Computed values

## Mg2Cd4Se5Te (Cm)
PET-OMAD-S (machine-learned potential) results
VRH shear modulus G: 13.27 GPa
Young's modulus (Voigt–Reuss–Hill average): 36.39 GPa
ν_VRH: 0.371
longitudinal acoustic velocity (polycrystalline average): 3.615 km/s
S-wave velocity of the polycrystalline material: 1.637 km/s
Debye temperature (elastic): 179.9 K